First-principles data

r²SCAN run on ScRhGe (space group Pnma) finished: ε_2 at 0.5 eV excluding the intraband (Drude) term = 39, ε_2 at 0.75 eV excluding the intraband (Drude) term = 33, ε_2 at 1 eV excluding the intraband (Drude) term = 27, ε_2 at 1.25 eV excluding the intraband (Drude) term = 27, ε_2 at 1.5 eV excluding the intraband (Drude) term = 19, ε_2 at 2 eV excluding the intraband (Drude) term = 17
r2SCAN+rVV10 run on ScIn2Se4 (space group R-3m) finished: stiffness matrix element C11 = 64.5 GPa, stiffness matrix element C12 = 24.3 GPa, stiffness matrix element C13 = 21.5 GPa, stiffness matrix element C33 = 55.7 GPa, stiffness matrix element C44 = 1.6 GPa, stiffness matrix element C14 = 0.6 GPa
r2SCAN+U run on VPO4 (space group Cc) finished: formation energy relative to the convex hull = 94 meV atom⁻¹, D_calc = 4.06 g/cc
r²SCAN run on Mg2Pt3O8 (space group C2/m) finished: E_coh (SOC) = 4.56 eV atom⁻¹
r²SCAN run on HfTi2NiPd3As4 (space group Pm) finished: 5d-projected local density of states at the Fermi level per eV per hafnium atom = 0.29, 3d-projected local density of states at the Fermi level per eV per titanium atom = 0.57, 3d-projected local density of states at the Fermi level per eV per nickel atom = 0.22, 4d-projected local density of states at the Fermi level per eV per palladium atom = 0.082, 4s-projected local density of states at the Fermi level per eV per arsenic atom = 0.005, 4p-projected local density of states at the Fermi level per eV per arsenic atom = 0.066
r2SCAN+rVV10 shifted to the HSE06 gap run on K2TaCl6 (space group Fm-3m) finished: absorption coefficient at 589 nm from direct transitions = 0.00 per μm, maximum theoretical PV efficiency for a 0.5-micrometer-thick absorber (direct absorption only) = 9.6 %
r²SCAN run on Rh5Ir4Cu (space group P4/mmm) finished: ε_2 at 0.5 eV excluding the intraband (Drude) term = 234, ε_2 at 0.75 eV excluding the intraband (Drude) term = 110, ε_2 at 1 eV excluding the intraband (Drude) term = 67, ε_2 at 1.25 eV excluding the intraband (Drude) term = 52, ε_2 at 1.5 eV excluding the intraband (Drude) term = 42, ε_2 at 2 eV excluding the intraband (Drude) term = 36
r²SCAN run on Cr5Mn6Al (space group Cmmm) finished: V_zz(Al) = 0.31 ×10²¹ V/m², EFG asymmetry (Al) = 0.01, abs(C_Q) for Al = 1.09 MHz, max. NQR freq. (Al) = 0.327 MHz
r²SCAN run on Ti6MnCu (space group I4/mmm) finished: maximum integrated spin magnetization within an atomic sphere = 0.53 Bohr magnetons
HSE06 run on Rb3Na3MgBr8 (space group R-3m) finished: calculated band gap E_g = 5.26 eV
r2SCAN shifted to the HSE06 gap run on Cu2ZnGeSe2S2 (space group Fmm2) finished: calculated excess of the optical onset over the energy gap = 0.07 eV, photon energy at which the direct absorption coefficient reaches 10 μm⁻¹ = 2.04 eV, absorption coefficient at 589 nm from direct transitions = 13 per μm, maximum theoretical PV efficiency for a 0.5-micrometer-thick absorber (direct absorption only) = 30.8 %
r2SCAN+U run on CoMnAlO4 (space group P4122) finished: mean atomic volume = 10.1 Å³ per atom
r²SCAN run on Ta4BTe5 (space group C2/m) finished: V_zz(B) = -0.53 ×10²¹ V/m², EFG asymmetry (B) = 0.27, abs(C_Q) for B = 0.518 MHz, max. NQR freq. (B) = 0.262 MHz
r2SCAN+rVV10 run on Cs2Li2BaBr6 (space group C2/m) finished: electron effective mass m* = 0.43 m0
r2SCAN+rVV10 shifted to the HSE06 gap run on AsO2 (space group Pc) finished: photon energy at which the direct absorption coefficient reaches 1 μm⁻¹ = 5.16 eV, calculated excess of the optical onset over the energy gap = 0.20 eV, photon energy at which the direct absorption coefficient reaches 10 μm⁻¹ = 5.40 eV, absorption coefficient at 589 nm from direct transitions = 0.00 per μm, maximum theoretical PV efficiency for a 0.5-micrometer-thick absorber (direct absorption only) = 0.0 %
r2SCAN+rVV10 run on LiBa2AgP2 (space group P-6m2) finished: calculated band gap E_g = 0.77 eV
r²SCAN run on ZrPd4Al3 (space group R-3m) finished: ε_2 at 0.5 eV excluding the intraband (Drude) term = 104, ε_2 at 0.75 eV excluding the intraband (Drude) term = 41, ε_2 at 1 eV excluding the intraband (Drude) term = 29, ε_2 at 1.25 eV excluding the intraband (Drude) term = 23, ε_2 at 1.5 eV excluding the intraband (Drude) term = 12, ε_2 at 2 eV excluding the intraband (Drude) term = 9.5
r²SCAN run on Y4GaSbN (space group Cmcm) finished: magnetic moment = 0.09 μB/atom
r2SCAN shifted to the HSE06 gap run on Rb3Ca2H7 (space group I4/mmm) finished: n_∞ = 1.66, ε_inf = 2.74, 589 nm refractive index = 1.70, long-wavelength refractive-index anisotropy = 0.002, birefringence (λ = 589 nm) = 0.004, Abbe no. = 21
r2SCAN+rVV10 run on C11H14Cl2N2Sn (space group P-1) finished: formation energy relative to the convex hull = 163 meV atom⁻¹, atomization energy per atom = 4.62 eV atom⁻¹, D_calc = 1.86 g/cc, formation energy with SOC = -0.183 eV atom⁻¹
r²SCAN run on Hf6Zn6O (space group Fd-3m) finished: electron occupation of the 5d subshell per hafnium atom = 3.3, hafnium 5d band centre (filled states only, Fermi level at zero) = -1.81 eV, electron occupation of the 3d subshell per zinc atom = 9.9, zinc 3d band centre (filled states only, Fermi level at zero) = -7.41 eV, electron occupation of the 2p subshell per oxygen atom = 4.8, oxygen 2p band centre (filled states only, Fermi level at zero) = -7.09 eV
r²SCAN run on Ta2Nb3W (space group Cmmm) (remark: metallic, and in good metals electrons carry most of the heat) finished: ratio of bulk modulus to shear modulus = 4.27, longitudinal sound velocity = 4.54 km s⁻¹, shear sound velocity = 1.92 km s⁻¹, mean acoustic wave velocity = 2.17 km s⁻¹, Debye temperature θ_D = 248 K, theoretical minimum κ_L = 0.69 W m⁻¹ K⁻¹
r²SCAN run on MgCu5 (space group Cmmm) finished: mean net atomic charge of Mg from Bader analysis = 1.58 e, mean net atomic charge of Cu from Bader analysis = -0.32 e
r2SCAN+rVV10 run on Rb3Np2PuS6 (space group C2/m) finished: saturation magnetic polarisation J_s = 0.44 T